First-principles data

At the DFT-r2SCAN level, Nb$_{2}$GaC (R3m) shows an interband ε$_{2}$ averaged over 800–2500 nm of 19.